Calculated properties

Cd1 S2 Se4 Zn5 (No. 157) by WC (remark: doubtful: it includes the strain energy of another functional's geometry) => E_f -0.7 eV/atom
potassium silver vanadium oxide (KAg2VO4) (No. 121) by r²SCAN => E_f -1.6 eV/atom